First-principles data

Compound & Space group & Method & Mean distance d$_{avg}$ of the 12 nearest atoms from the Ag site [angstrom] \\
\hline
Ag9Zn2 & C2/m & r2SCAN meta-GGA & 2.872 \\
AgCu5 & P2/m & DFT (PBEsol) & 2.623 \\
Co$_{3}$Ag$_{3}$Cu & Cm, #8 & r2SCAN meta-GGA & 2.769 \\